First-principles data

According to HSE with spin-orbit coupling, exact exchange interpolated by composition, Ga₃InAs₂Sb₂ subjected to a strain of +2% has a height of the lowest X or L valley of 0.220 eV.